Calculated properties

Nb6TaC7 (#187) by PET-MAD-S 1.6 (machine-learned potential) → mean atomic volume 11.7 Å³/atom